Calculated properties

Formula; Symmetry; Functional; Result
CSi3; P-4m2; PBEsol; "density of states within about 0.2 eV of the Fermi level 0.155 states/eV per atom; mean Fermi velocity 4.148 10⁵ m/s"
HfVSb; I4/mmm; PBEsol; theoretical band gap 0.0 eV